First-principles data

- tetragonal BaTiO3 (barium titanate) (P4mm), tetragonal perovskite structure, in shear on (001) along [010], other stresses relaxed: r2SCAN meta-GGA (remark: not checked against measurements; in r2SCAN the structure is unstable, or nearly so, even before it's strained; earlier instabilities weren't tested) engineering shear strain γ at the ideal shear strength 14 %
- cubic W (tungsten) (Im-3m), under (123)[-1-11] shear, all other stress components relaxed: r2SCAN meta-GGA (remark: not checked against measurements) engineering shear strain γ at the ideal shear strength 17.5 %